Simulation summary

Compound & System & Theory & Remark & Shortest bond length O-Hf [Å] & Longest bond length O-Hf [Å] & Bond length O-C (to the adsorbate) [Å] \\
\hline
hydroxyl-covered monoclinic HfO$_2$($\bar{1}$11) with OH densities of 2.3 nm⁻² (terminal) and 2.3 nm⁻² (bridging) & surface O atom (bonded to 2 Hf, and to C of the adsorbate; 0.9 Å below the adsorbate-free surface's top heavy atom) beside intact adsorbed MeCHO, coverage 0.76 × 10¹⁴ cm⁻² & r²SCAN+rVV10 & a bond of the surface opens & 2.14 & 2.17 & 1.47 \\